Calculated properties

r2SCAN gives LaRhIrGa2 (P4/nmm) a Fermi-level DOS including spin-orbit effects of 0.46 per eV per atom. r2SCAN gives platinum diantimonide (#58) a Fermi-level DOS including spin-orbit effects of 0.18 per eV per atom. r2SCAN predicts that AsFeNPa (#129) has a Fermi-level DOS including spin-orbit effects of 0.21 per eV per atom. r2SCAN+rVV10 gives the silver vanadium telluride AgV4Te8 (#166) a Fermi-level DOS including spin-orbit effects of 0.39 per eV per atom. r2SCAN predicts that ScMgIr2Ga2 (P-3m1) has a Fermi-level DOS including spin-orbit effects of 0.23 per eV per atom. r2SCAN+rVV10 predicts that the indium antimonide In2Sb3 (#166) has a Fermi-level DOS including spin-orbit effects of 0.39 per eV per atom. r2SCAN predicts that NbAuZn2 (P4/mmm) has a Fermi-level DOS including spin-orbit effects of 0.34 per eV per atom. r2SCAN gives Zr3NiIr2ZnAl2 (Amm2) a Fermi-level DOS including spin-orbit effects of 0.55 per eV per atom and a cohesive energy including spin-orbit coupling of 5.57 eV/atom. r2SCAN+rVV10 predicts that the potassium cerium gold telluride KCeAuTe3 (#11) has a Fermi-level DOS including spin-orbit effects of 0.78 per eV per atom. r2SCAN gives the scandium iridium boride ScIr3B4 (#176) a Fermi-level DOS including spin-orbit effects of 0.10 per eV per atom and a cohesive energy including spin-orbit coupling of 6.61 eV/atom. r2SCAN gives La2Cu3AuGe4 (P-4m2) a Fermi-level DOS including spin-orbit effects of 0.32 per eV per atom. r2SCAN gives Zr5TaRu4 intermetallic (#123) a Fermi-level DOS including spin-orbit effects of 0.43 per eV per atom and a cohesive energy including spin-orbit coupling of 6.53 eV/atom. r2SCAN predicts that Y2RuIr intermetallic (#123) has a Fermi-level DOS including spin-orbit effects of 0.43 per eV per atom and a cohesive energy including spin-orbit coupling of 5.74 eV/atom. r2SCAN predicts that TaCo4Cu intermetallic (#216) has a Fermi-level DOS including spin-orbit effects of 1.05 per eV per atom and a cohesive energy including spin-orbit coupling of 4.99 eV/atom. r2SCAN+rVV10 predicts that the barium lanthanum magnesium telluride Ba3La3MgTe8 (#166) has a Fermi-level DOS including spin-orbit effects of 0.27 per eV per atom. r2SCAN gives VNiIr (Cm) a Fermi-level DOS including spin-orbit effects of 0.72 per eV per atom and a cohesive energy including spin-orbit coupling of 5.58 eV/atom. r2SCAN gives Hf2Rh3Zn (P-3m1) a Fermi-level DOS including spin-orbit effects of 0.66 per eV per atom and a cohesive energy including spin-orbit coupling of 5.77 eV/atom. r2SCAN gives the thorium copper antimonide ThCuSb (#187) a Fermi-level DOS including spin-orbit effects of 0.17 per eV per atom. r2SCAN gives CaY2Pt3 (P4/mmm) a Fermi-level DOS including spin-orbit effects of 0.46 per eV per atom and a cohesive energy including spin-orbit coupling of 5.42 eV/atom. r2SCAN predicts that Sc2AuSn (P21/m) has a Fermi-level DOS including spin-orbit effects of 0.72 per eV per atom. r2SCAN predicts that K3Hg2PtO6 (C2/m) has a Fermi-level DOS including spin-orbit effects of 0.49 per eV per atom. r2SCAN gives Mg6AuSn2 intermetallic (#71) a Fermi-level DOS including spin-orbit effects of 0.40 per eV per atom. r2SCAN predicts that the palladium silver telluride Pd8AgTe2 (#8) has a Fermi-level DOS including spin-orbit effects of 0.52 per eV per atom. r2SCAN gives Y3CoGa3Sn2 intermetallic (#189) a Fermi-level DOS including spin-orbit effects of 0.34 per eV per atom.